Simulation summary

crystal & symmetry & system & method & remark & result \\
\hline
HfSiO$_4$ & I4$_1$/amd & Si-site P neighboring Hf-site Ti, charge 0, spin 1/2, about C2v symmetry, nucleus: O with 1 Si at 1.63 Å, 1 Ti at 2.09 Å and 1 Hf at 2.21 Å, 2.09 Å from the atom with the most spin, mean of 2 alike & HSE & - & ¹⁷O principal hyperfine coupling constant (smallest in magnitude) 3.01 MHz; oxygen-17 hyperfine interaction tensor eigenvalue with the middle absolute value 5.78 MHz; ¹⁷O A-tensor eigenvalue of largest magnitude 7.68 MHz; core correction A$_{1c}$ to the ¹⁷O Fermi-contact hyperfine coupling -0.04 MHz \\
bilayer of GaSe-type GaInSe2 (Se-Ga-In-Se from the bottom) in AbbA CbbC stacking & - & atomic planes listed from the bottom, A/B/C for anions and a/b/c for cations & LDA & not checked against measurements & E − E(AbbA BaaB) -2.16 meV per unit cell; d$_{int}$ (distance between the layers' facing atomic planes) 2.928 Å; potential step (top vacuum minus bottom vacuum) -465.6 mV; interlayer C-mode frequency (rigid-layer approximation) 15.0 cm^-1; interlayer breathing mode frequency in the rigid-layer approximation 23.2 cm^-1 \\
wurtzite AlN & - & O interstitial, net magnetization 1 μB (q = +1), 0 μB (q = 0) & r²SCAN & the same atoms are lower as another defect; this method missed its lab check & (+1/0) CTL above the VBM 0.54 eV; (+1/0) CTL below the CBM 4.36 eV \\
Al$_2$O$_3$-covered, cation-terminated In$_{0.5}$Ga$_{0.5}$As(001) & - & O atom (bonded to 1 Al at 1.81 Å, 1 Ga at 1.97 Å and 1 In at 2.15 Å; 5.0 Å from the defect's centre; 0.2 Å into the amorphous Al2O3 from the interface) at an O vacancy (charge +2; at the interface) in a stack & HSE & one small model of the interface; the alloy is an ordered stand-in & q$_{IAO}$(O) in the ground state -0.82 e \\
adsorbed Ti cluster of size n = 2 on Ag(111) & - & lowest-energy structure found, unreacted with the surface & r2SCAN+rVV10 & this method missed its lab check & −E$_{form}$ per atom of the adsorbed cluster, relative to isolated adatoms (positive = stable) 0.34 eV; E_(N−1) + E$_1$ − E$_N$ (adsorbed clusters and isolated adatom) 0.68 eV; E/atom above the bulk metal 1.99 eV; mean adsorption energy per atom relative to free atoms (positive = exothermic) 2.89 eV \\
α-Ge & - & Co interstitial, at the measured lattice, charge +1, spin 1, about Td symmetry, nucleus: Co with 10 Ge at 2.52 to 2.85 Å, part of the defect and with the most spin & HSE & transition-metal guests' couplings missed their lab check; the orbital term is left out, and may be large & ⁵⁹Co principal hyperfine coupling constant (smallest in magnitude) -117 MHz; cobalt-59 hyperfine coupling tensor eigenvalue with the second-largest absolute value -117 MHz; largest-magnitude principal value of the ⁵⁹Co hyperfine tensor -117 MHz; core-polarization contribution to the isotropic hyperfine coupling of ⁵⁹Co -236 MHz \\
the gas-phase oxidative addition RhH(CO)3 + GeH4 → RhH2(GeH3)(CO)3 & - & - & ωB97X-D3(BJ) & - & change in entropy from reactants to products at 298 K and 1 bar -145.9 J/(mol K); ZPE contribution to the enthalpy of reaction 9.5 kJ/mol \\
conversion of aqueous [Sn(C$_2$H$_9$N$_2$)(OH)(H$_2$O)$_3$]²⁺ to [Sn(C$_2$H$_8$N$_2$)(OH)]⁺ and H⁺ accompanied by loss of 3 H$_2$O molecules & - & ligand, in any protonation state: ethylenediamine & LC-ωPBE-D3(BJ)/SMD//B3LYP-D4 with no outer waters and a literature proton hydration energy & the same calculation in ωB97M-V/SMD missed its lab check; the method's mean absolute error on like measurements is 4.1 log units & −log K$_a$ at 25 °C -3.5 \\
amorphous InGaZnO4 with 6.9 OH per nm² & - & band of the symmetric C-H stretch of CH3 bonded to C (3 modes per cell) at the reacting site before the step O-SiH2(NHtBu)* + H2O → O-SiH2(OH)* + tBuNH2 (earlier: SiH2(NHtBu)2 binds at O-H and loses NHtBu as tBuNH2), 1.2 nm² cell & r2SCAN+rVV10 & not checked against measurements; one small patch, and a learned potential made the glass & out-of-plane IR intensity per cell 11 km/mol \\
hydroxylated monoclinic ZrO2(-111), with 4.5 bridging OH per nm² & - & surface Zr atom (bonded to 6 O, and to Cl of the adsorbate; 1.5 Å below the adsorbate-free surface's top heavy atom; one of 2 alike) beside intact adsorbed TiCl4, coverage 0.75 per nm² & PBEsol ΔSCF on r2SCAN+rVV10 geometries & its lab check passed, but had no case like this; its calibration, in a metal, may not carry over; a bond of the surface opens; less sure for a transition metal in a compound & E$_B$(Zr 3d5/2) (adsorbate-free surface E$_{vac}$ = 0, calibrated to one experimental line) 185.92 eV \\
Al_Ga near the a-HfO$_2$/a-InGa$_3$Zn$_2$O$_8$ interface & - & at a depth of 0.6 Å in amorphous InGa$_3$Zn$_2$O$_8$ from interface 2, 4-fold coordinated by O & TASK & one site in one model; shallow levels aren't counted & only stable charge state within the gap of amorphous InGa$_3$Zn$_2$O$_8$ 0.00 e \\
m-HfO$_2$ & - & Hf-site Si neighboring Hf-site W, charge 0, spin 1, about C1 symmetry, nucleus: O with 1 W at 2.03 Å and 2 Hf at 2.05 to 2.14 Å, 2.03 Å from the atom with the most spin & PBEsol on HSE06 geometries & - & ¹⁷O isotropic hyperfine coupling constant -2.04 MHz; uniaxial hyperfine constant b of the oxygen-17 nucleus (A∥ = a + 2b) -2.47 MHz; ¹⁷O C$_Q$ 1.91 MHz; site spin magnetisation (Voronoi-cell integration) 0.048 electrons \\
Ti & P6$_3$/mmc & K substitutional & r²SCAN & - & local magnetic moment on K 0.01 Bohr magnetons; relaxation volume 13.4 Å3; minimum K-Ti distance 3.01 Å \\
HCOOH* → CHOH* + O* step on an Ru(0001) slab with 1.9 chd per nm² already adsorbed & - & 1.59 nm² cell, chd: 1,3-cyclohexadiene & rev-vdW-DF2 & - & transition-state O–C bond length for the bond being broken 1.82 Å; ν$_{imag}$ of the transition state (magnitude, slab frozen) 274 cm^-1; transition-state net Bader charge of the adsorbate -0.74 e; zero-point energy correction to the forward activation energy -0.03 eV \\
Si(110) with one F bonded to every outermost Si atom & - & etch step (*Si)SiF3 + Br(g) → *Si• + SiBrF3(g) (Br• breaking the last Si-Si back bond; once the site has reacted with 2 F2), A = 1.25 nm² per surface cell & transition-state theory on r2SCAN+rVV10 & this method missed its lab check on barriers; a lower path may exist; semilocal DFT tends to lower or remove radicals' barriers; without the halogen atom's spin-orbit coupling & log10 r (r in s⁻¹ per free site) from the gas phase at 1 Torr, 25 °C -0.5; log10 r (r in s⁻¹ per free site) from the gas phase at 1 Torr, 250 °C 1.5; log10 r (r in s⁻¹ per free site) from the gas phase at 1 Torr, 600 °C 2.6 \\
β-Ga$_2$O$_3$ & C2/m & O-site F neighboring a vacancy on the Ga sublattice, CN(Ga site) = 4 O at 1.84 Å on average, CN(O site) = 3 Ga at 1.91 Å on average, total moment 3 μ_B in the +1 charge state and 2 μ_B in the 0 charge state, using the metastable structure of the 0 charge state & HISS & the spin is unsure; such barriers missed their lab check, and real ones can be far lower & non-radiative electron-capture barrier by Marcus theory, starting from charge state +1 0.79 eV \\